When Li$_{16}$TaNbP$_8$O [R3] ((0001)-plane biaxial strain: +0.5%) is calculated with DFT-PBE (remark: doubtful: the k-points may have missed a band edge, or a crossing of bands), the calculated band gap is 1.83 eV. When Zn$_7$S$_4$Se$_3$ [R3m] is calculated with DFT-PBE, the volume is 21.8 Å³ per atom. We ran DFT-PBEsol on wurtzite indium antimonide and found that its lowest optical phonon at the zone centre (negative if imaginary) is 27.27 cm⁻¹. We ran DFT-r2SCAN on ordered Ni$_2$Ge$_{0.5}$Si$_{0.5}$ [P-6m2] (under an applied pressure of 2.5 GPa) and found that its calculated band gap is 0.00 eV.